According to r2SCAN+rVV10, a free-standing (112) film of 8 cation layers cut from tetragonal (P42/nmc) ZrO2 (indexed on a 3.6 × 3.6 × 5.2 Å cell, with 4 H2O taken up on each face per 37 Å² cell) (remark: this method missed its lab check; the bare film is only metastable; it may have no barrier to the lower form; only metastable) has an energy of adsorption on the initially bare film, per H2O (negative when energetically favoured) of -1.461 eV.